When substitutional As on the N site at a mixed-type threading dislocation with b = a + c in GaN (P63mc) (Burgers vector b = 1/3⟨11-23⟩, ξ ∥ [0001], glide plane (1-100), most stable core structure found, defect spacing of 10.4 Å along the dislocation line) is calculated with HSE06 on r²SCAN geometries (remark: the same calculation in r2SCAN missed its lab check in Si; the core shifts or is rebuilt, so it depends on the defects' spacing; may not be converged with the cell's size; the clean core glided as it trapped holes), the defect–dislocation binding energy at E_F = E_V + 1 eV, positive for attraction is 4.71 eV and the defect–dislocation binding energy at E_F = E_V + 2.79 eV, positive for attraction is 4.05 eV.
We ran rev-vdW-DF2 on the band of the symmetric Si-H stretch of SiH2 bonded to Cl and Ge (one mode per cell) at the reacting site after the step SiH2Cl2(g) → SiH2Cl* + Cl* (at two bonded surface atoms (bare Ge and bare Ge)) on Si(110) with adsorbed H covering the rest of the surface (in-plane cell area of 1.3 nm²) (remark: the product may have lower forms) and found that its harm. freq. is 2145 cm-1.
We ran optB88-vdW//rev-vdW-DF2 on Mo(C2H5)(ads) → Mo(ads) + C2H5(ads) on Mo(110) (remark: the same calculation in rev-vdW-DF2 missed its lab check) and found that its intrinsic activation energy of the surface step, from the adsorbed reactant is 0.12 eV.
When gaseous RuH(N(SiH3)2)(dmbd)(CO)2 (dmbd: 2,3-dimethylbutadiene) is calculated with ωB97X-D3(BJ), the μ_tot is 3.31 D.